| compound | system | functional | remark | result |
|---|---|---|---|---|
| S-doped InP (F-43m, 7.3×10²⁰ cm⁻³, 3.7% of P sites substituted) | ordered neutral dopants, r2SCAN+rVV10 lattice parameters of the pristine host, spin-orbit coupling neglected | LAK on r2SCAN geometries | the same calculation in HSE06 missed its lab check; the sampled k-points may miss some valleys | blue shift of the absorption edge of the undoped host at the same electron concentration in jellium 0.917 eV; m*_opt (undoped host + jellium, same electron concentration) 0.302 m_e; unscreened Drude plasma energy with the dopants replaced by jellium at the same free-electron density 1.82 eV |
| Be-doped InAs (F-43m, 2.8×10²⁰ cm⁻³, 1.56% of In sites substituted) | ordered neutral dopants, r2SCAN+rVV10 lattice parameters of the pristine host, spin-orbit coupling neglected | r²SCAN | the same calculation in HSE06 missed its lab check | upward shift of the absorption onset energy 0.262 eV; m*h,opt 0.477 m_e; bare free-carrier plasmon energy 0.896 eV |
| antimony-doped SnO2 (space group P42/mnm) with 4.17% of the tin substituted (1.1×10²¹ dopant atoms/cm³) | neutral dopants arranged periodically, fixed undoped r2SCAN cell, without spin-orbit interaction | LAK on r2SCAN geometries | the same calculation in HSE06 missed its lab check | rigid-band blue shift of the absorption edge of the undoped host at the same electron density 1.445 eV; optical mass m_opt of the unperturbed host bands filled to the same electron concentration 0.408 m_e; unscreened plasmon energy of the undoped host at matched electron density in the rigid-band approximation (RBA) 1.97 eV |
| InAs (F-43m) with Si on 6.25% of the As sites (1.1×10²¹ cm⁻³) | periodic array of neutral dopants, at the undoped r2SCAN+rVV10 lattice, no spin-orbit coupling | TASK on r2SCAN geometries | the same calculation in HSE06 missed its lab check | upward shift of the absorption onset energy 0.583 eV; m*h,opt 0.468 m_e; bare free-carrier plasmon energy 1.81 eV |
| tetragonal SnO2 (P42/mnm) doped with 5.7×10²⁰ cm⁻³ Nb (2.08% of the Sn sites) | neutral dopants arranged periodically, fixed undoped r2SCAN cell, without spin-orbit interaction | LAK on r2SCAN geometries | the same calculation in HSE06 missed its lab check; dopant states pin the Fermi level, so the carrier count is an estimate | rigid-band blue shift of the absorption edge of the undoped host at the same electron density 0.834 eV; optical mass m_opt of the unperturbed host bands filled to the same electron concentration 0.331 m_e; unscreened plasmon energy of the undoped host at matched electron density in the rigid-band approximation (RBA) 1.33 eV |
| S-doped GaAs (F-43m, 6.9×10²⁰ cm⁻³, 3.12% of As sites substituted) | neutral dopants arranged periodically, fixed undoped r2SCAN cell, without spin-orbit interaction | LAK on r2SCAN geometries | the same calculation in HSE06 missed its lab check | rigid-band blue shift of the absorption edge of the undoped host at the same electron density 0.644 eV; optical mass m_opt of the unperturbed host bands filled to the same electron concentration 0.212 m_e; unscreened plasmon energy of the undoped host at matched electron density in the rigid-band approximation (RBA) 2.11 eV |
| heavily doped Ge (Fd-3m) with Bi substituting for 1.56% of the host atoms (6.8×10²⁰ cm⁻³) | periodic neutral impurities, r2SCAN lattice of the undoped host, spin-orbit coupling neglected, conduction band minimum taken at the L point | r²SCAN | the same calculation in HSE06 missed its lab check; the sampled k-points may miss some valleys | blue shift of the absorption edge of the undoped host at the same electron concentration in jellium 0.498 eV; m*_opt (undoped host + jellium, same electron concentration) 0.167 m_e; unscreened Drude plasma energy with the dopants replaced by jellium at the same free-electron density 2.38 eV |
| Si-doped InAs (F-43m, 5.6×10²⁰ cm⁻³, 3.12% of As sites substituted) | ordered neutral dopants, r2SCAN+rVV10 lattice parameters of the pristine host, spin-orbit coupling neglected | HSE06 on r2SCAN geometries | this method missed its lab check | Burstein–Moss shift of the undoped host at the same hole concentration in the rigid-band approximation 0.387 eV; rigid-band m*_opt of the dopant-free host at matched hole concentration 0.450 m_e; unscreened plasma frequency ħω_p (rigid-band model of the undoped host, same hole density) 1.30 eV |
| Sb-doped ZnO (P63mc, 6.25% of Zn sites substituted, 2.6×10²¹ cm⁻³) | periodic array of neutral dopants, at the undoped r2SCAN lattice, site symmetry 1, no spin-orbit coupling | LAK on r2SCAN geometries | the same calculation in HSE06 missed its lab check; another form is close in energy, and other methods may prefer it | rigid-band blue shift of the absorption edge of the undoped host at the same electron density 1.965 eV; optical mass m_opt of the unperturbed host bands filled to the same electron concentration 0.579 m_e; unscreened plasmon energy of the undoped host at matched electron density in the rigid-band approximation (RBA) 2.51 eV |
| Si-doped β-Ga2O3 (C2/m, 8.33% of Ga sites substituted, 3.2×10²¹ cm⁻³) | periodic neutral impurity centers, 4 O in the first coordination shell, pristine r2SCAN lattice vectors, non-SOC calculation | TASK on r2SCAN geometries | the same calculation in HSE06 missed its lab check | rigid-band blue shift of the absorption edge of the undoped host at the same electron density 1.821 eV; optical mass m_opt of the unperturbed host bands filled to the same electron concentration 0.597 m_e; unscreened plasmon energy of the undoped host at matched electron density in the rigid-band approximation (RBA) 2.71 eV |
| Be-doped InP (F-43m, 7.3×10²⁰ cm⁻³, 3.7% of In sites substituted) | ordered neutral dopants, r2SCAN+rVV10 lattice parameters of the pristine host, spin-orbit coupling neglected | TASK on r2SCAN geometries | the same calculation in HSE06 missed its lab check | Burstein–Moss shift of the undoped host at the same hole concentration in the rigid-band approximation 0.368 eV; rigid-band m*_opt of the dopant-free host at matched hole concentration 0.500 m_e; unscreened plasma frequency ħω_p (rigid-band model of the undoped host, same hole density) 1.42 eV |
| InGaZnO4 (R3m) with Ti on 11.1% of the Zn sites (1.4×10²¹ cm⁻³) | crystal with Ga and Zn in separate layers, periodic array of neutral dopants, at the undoped r2SCAN lattice, no spin-orbit coupling | r²SCAN | the same calculation in HSE06 missed its lab check; dopant states pin the Fermi level, so the carrier count is an estimate | rigid-band blue shift of the absorption edge of the undoped host at the same electron density 1.477 eV; optical mass m_opt of the unperturbed host bands filled to the same electron concentration 0.512 m_e; unscreened plasmon energy of the undoped host at matched electron density in the rigid-band approximation (RBA) 2.08 eV |
| heavily doped Ge (Fd-3m) with B substituting for 1.85% of the host atoms (8.1×10²⁰ cm⁻³) | periodic neutral impurities, r2SCAN lattice of the undoped host, spin-orbit coupling neglected, conduction band minimum taken at the L point | HSE06 on r2SCAN geometries | this method missed its lab check | upward shift of the absorption onset energy 0.610 eV; m*h,opt 0.296 m_e; bare free-carrier plasmon energy 1.94 eV |
| Ga-doped ZnO (P63mc, 6.25% of Zn sites substituted, 2.6×10²¹ cm⁻³) | neutral dopants arranged periodically, fixed undoped r2SCAN cell, without spin-orbit interaction | r²SCAN | the same calculation in HSE06 missed its lab check | rigid-band blue shift of the absorption edge of the undoped host at the same electron density 1.998 eV; optical mass m_opt of the unperturbed host bands filled to the same electron concentration 0.584 m_e; unscreened plasmon energy of the undoped host at matched electron density in the rigid-band approximation (RBA) 2.50 eV |
| La-doped InGaZnO4 (R3m, 25% of Zn sites substituted, 3.1×10²¹ cm⁻³) | crystalline, Ga and Zn in distinct layers, ordered neutral dopants, lattice constants fixed at pristine r2SCAN values, SOC neglected | r²SCAN | the same calculation in HSE06 missed its lab check | rigid-band blue shift of the absorption edge of the undoped host at the same electron density 1.984 eV; optical mass m_opt of the unperturbed host bands filled to the same electron concentration 0.659 m_e; unscreened plasmon energy of the undoped host at matched electron density in the rigid-band approximation (RBA) 2.53 eV |
| GaAs (F-43m) with Ge on 1.56% of the As sites (3.4×10²⁰ cm⁻³) | periodic array of neutral dopants, at the undoped r2SCAN lattice, no spin-orbit coupling | TASK on r2SCAN geometries | the same calculation in HSE06 missed its lab check | upward shift of the absorption onset energy 0.226 eV; m*h,opt 0.399 m_e; bare free-carrier plasmon energy 1.09 eV |
| Nb-doped β-Ga2O3 (C2/m, 8.33% of Ga sites substituted, 3.2×10²¹ cm⁻³) | uncharged dopants in a regular array, each next to 6 oxygen atoms, r2SCAN lattice as before doping, mirror-only site symmetry, SOC ignored | TASK on r2SCAN geometries | the same calculation in HSE06 missed its lab check; dopant states pin the Fermi level, so the carrier count is an estimate | rigid-band blue shift of the absorption edge of the undoped host at the same electron density 0.248 eV; optical mass m_opt of the unperturbed host bands filled to the same electron concentration 0.328 m_e; unscreened plasmon energy of the undoped host at matched electron density in the rigid-band approximation (RBA) 0.632 eV |
| Sn-doped InGaZnO4 (R3m, 25% of In sites substituted, 3.1×10²¹ cm⁻³) | crystalline, Ga and Zn in distinct layers, ordered neutral dopants, lattice constants fixed at pristine r2SCAN values, SOC neglected | TASK on r2SCAN geometries | the same calculation in HSE06 missed its lab check | rigid-band blue shift of the absorption edge of the undoped host at the same electron density 1.906 eV; optical mass m_opt of the unperturbed host bands filled to the same electron concentration 0.655 m_e; unscreened plasmon energy of the undoped host at matched electron density in the rigid-band approximation (RBA) 2.54 eV |
| Te-doped InP (F-43m, 6.1×10²⁰ cm⁻³, 3.12% of P sites substituted) | ordered neutral dopants, r2SCAN+rVV10 lattice parameters of the pristine host, spin-orbit coupling neglected | LAK on r2SCAN geometries | the same calculation in HSE06 missed its lab check; the sampled k-points may miss some valleys | blue shift of the absorption edge of the undoped host at the same electron concentration in jellium 0.883 eV; m*_opt (undoped host + jellium, same electron concentration) 0.292 m_e; unscreened Drude plasma energy with the dopants replaced by jellium at the same free-electron density 1.70 eV |
| SnO2 (P42/mnm) with F on 1.04% of the O sites (5.7×10²⁰ cm⁻³) | periodic array of neutral dopants, at the undoped r2SCAN lattice, no spin-orbit coupling | LAK on r2SCAN geometries | the same calculation in HSE06 missed its lab check | rigid-band blue shift of the absorption edge of the undoped host at the same electron density 0.990 eV; optical mass m_opt of the unperturbed host bands filled to the same electron concentration 0.350 m_e; unscreened plasmon energy of the undoped host at matched electron density in the rigid-band approximation (RBA) 1.50 eV |
| GaAs (F-43m) with Se on 1.56% of the As sites (3.4×10²⁰ cm⁻³) | periodic array of neutral dopants, at the undoped r2SCAN lattice, no spin-orbit coupling | r²SCAN | the same calculation in HSE06 missed its lab check | rigid-band blue shift of the absorption edge of the undoped host at the same electron density 0.667 eV; optical mass m_opt of the unperturbed host bands filled to the same electron concentration 0.176 m_e; unscreened plasmon energy of the undoped host at matched electron density in the rigid-band approximation (RBA) 1.64 eV |
| InP (space group F-43m) doped with C to 1.2×10²¹ cm⁻³ (6.25% substitution of P) | ordered neutral dopants, r2SCAN+rVV10 lattice parameters of the pristine host, spin-orbit coupling neglected | TASK on r2SCAN geometries | the same calculation in HSE06 missed its lab check | upward shift of the absorption onset energy 0.226 eV; m*h,opt 0.537 m_e; bare free-carrier plasmon energy 1.77 eV |
| β-Ga2O3 (C2/m) with Zr on 2.5% of the Ga sites (9.5×10²⁰ cm⁻³) | periodic array of neutral dopants, site beside 6 O, at the undoped r2SCAN lattice, no spin-orbit coupling | TASK on r2SCAN geometries | the same calculation in HSE06 missed its lab check | rigid-band blue shift of the absorption edge of the undoped host at the same electron density 0.982 eV; optical mass m_opt of the unperturbed host bands filled to the same electron concentration 0.438 m_e; unscreened plasmon energy of the undoped host at matched electron density in the rigid-band approximation (RBA) 1.73 eV |
| heavily doped Ge (Fd-3m) with Tl substituting for 1.56% of the host atoms (6.8×10²⁰ cm⁻³) | periodic neutral impurities, r2SCAN lattice of the undoped host, spin-orbit coupling neglected, conduction band minimum taken at the L point | r²SCAN | the same calculation in HSE06 missed its lab check | upward shift of the absorption onset energy 0.510 eV; m*h,opt 0.289 m_e; bare free-carrier plasmon energy 1.81 eV |